Calculated properties

Sr$_4$N$_2$ICl (#166) / r2SCAN+rVV10 / ρ: 4.56 g cm⁻³ / decomposition energy ΔE$_d$ (compound minus competing phases): 4 meV/atom / cohesion energy: 4.06 eV per atom
vacancy-ordered double perovskite cesium hexachlorostannate / r2SCAN+rVV10 / ρ: 3.65 g cm⁻³ / decomposition energy ΔE$_d$ (compound minus competing phases): -95 meV/atom / cohesion energy: 3.32 eV per atom
CaAu$_{12}$Pb$_3$Bi$_2$ (#156) / DFT-r2SCAN / ρ: 14.75 g cm⁻³ / cohesion energy: 3.29 eV per atom / D(E$_F$): 0.377 per eV per atom
InGaTeO6 (P312) / r2SCAN+rVV10 / ρ: 6.65 g cm⁻³ / decomposition energy ΔE$_d$ (compound minus competing phases): 17 meV/atom / cohesion energy: 4.49 eV per atom
Ti$_2$NiSn (#115) / DFT-r2SCAN / ρ: 6.65 g cm⁻³ / decomposition energy ΔE$_d$ (compound minus competing phases): 85 meV/atom / cohesion energy: 4.71 eV per atom / D(E$_F$): 0.31 per eV per atom
Au$_2$HfAl (#225) / r2SCAN+rVV10 / ρ: 14.17 g cm⁻³ / decomposition energy ΔE$_d$ (compound minus competing phases): 44 meV/atom / cohesion energy: 5.04 eV per atom / D(E$_F$): 0.26 per eV per atom
LaZn$_2$ (#74) / DFT-r2SCAN / ρ: 6.78 g cm⁻³ / decomposition energy ΔE$_d$ (compound minus competing phases): -46 meV/atom / cohesion energy: 2.69 eV per atom / D(E$_F$): 0.84 per eV per atom
Zr$_2$TlP (#166) / r2SCAN+rVV10 / ρ: 8.13 g cm⁻³ / decomposition energy ΔE$_d$ (compound minus competing phases): 36 meV/atom / cohesion energy: 5.38 eV per atom / D(E$_F$): 0.35 per eV per atom
delafossite AgScO$_2$ / DFT-r2SCAN / ρ: 5.57 g cm⁻³ / decomposition energy ΔE$_d$ (compound minus competing phases): -32 meV/atom / cohesion energy: 5.64 eV per atom
pyrochlore yttrium dititanate (#227) / DFT-r2SCAN / ρ: 4.98 g cm⁻³ / decomposition energy ΔE$_d$ (compound minus competing phases): 9 meV/atom / cohesion energy: 7.05 eV per atom; vs experiment: density = 5030 kg/m³
Pd$_4$Bi (#87) / DFT-r2SCAN / ρ: 12.59 g cm⁻³ / decomposition energy ΔE$_d$ (compound minus competing phases): 3 meV/atom / cohesion energy: 3.95 eV per atom / D(E$_F$): 0.51 per eV per atom
Sr3Sn4Se7 (Imm2) / r2SCAN+rVV10 / ρ: 5.32 g cm⁻³ / decomposition energy ΔE$_d$ (compound minus competing phases): 38 meV/atom / cohesion energy: 4.02 eV per atom
BaPdZn (#194) / DFT-r2SCAN / ρ: 6.45 g cm⁻³ / decomposition energy ΔE$_d$ (compound minus competing phases): -18 meV/atom / cohesion energy: 3.07 eV per atom / D(E$_F$): 0.45 per eV per atom
Na3AgO2 (Ibam) / DFT-r2SCAN / ρ: 4.00 g cm⁻³ / decomposition energy ΔE$_d$ (compound minus competing phases): -32 meV/atom / cohesion energy: 3.13 eV per atom
MgCo$_2$O$_4$ (magnesium cobaltite) (#227) / DFT-r2SCAN / ρ: 5.19 g cm⁻³ / decomposition energy ΔE$_d$ (compound minus competing phases): -38 meV/atom / cohesion energy: 5.06 eV per atom
AcAlSi (#187) / DFT-PBEsol / ρ: 6.42 g cm⁻³ / D(E$_F$): 0.21 per eV per atom
BaGeSi$_3$O$_9$ (#173) / DFT-r2SCAN / ρ: 3.85 g cm⁻³ / decomposition energy ΔE$_d$ (compound minus competing phases): 47 meV/atom / cohesion energy: 6.08 eV per atom
BaIr$_3$B$_2$ (#191) / DFT-r2SCAN / ρ: 14.27 g cm⁻³ / cohesion energy: 6.38 eV per atom / D(E$_F$): 0.183 per eV per atom
Y2CoGe2 (C2/m) / DFT-r2SCAN / ρ: 6.40 g cm⁻³ / decomposition energy ΔE$_d$ (compound minus competing phases): 16 meV/atom / cohesion energy: 4.92 eV per atom / D(E$_F$): 0.54 per eV per atom
K$_2$MgO$_2$ (#72) / DFT-r2SCAN / ρ: 2.65 g cm⁻³ / decomposition energy ΔE$_d$ (compound minus competing phases): 11 meV/atom / cohesion energy: 3.71 eV per atom
CsGaCl$_4$ (cesium tetrachlorogallate) (#62) / DFT-r2SCAN / ρ: 2.87 g cm⁻³ / decomposition energy ΔE$_d$ (compound minus competing phases): -92 meV/atom / cohesion energy: 3.24 eV per atom
LaNiGeSi (#63) / DFT (LDA) / ρ: 7.02 g cm⁻³ / D(E$_F$): 0.44 per eV per atom
NiBi$_2$ (#164) / DFT-r2SCAN / ρ: 10.45 g cm⁻³ / decomposition energy ΔE$_d$ (compound minus competing phases): 37 meV/atom / cohesion energy: 3.04 eV per atom / D(E$_F$): 0.48 per eV per atom
SrMgGeO$_4$ (#62) / DFT-r2SCAN / ρ: 4.21 g cm⁻³ / cohesion energy: 5.32 eV per atom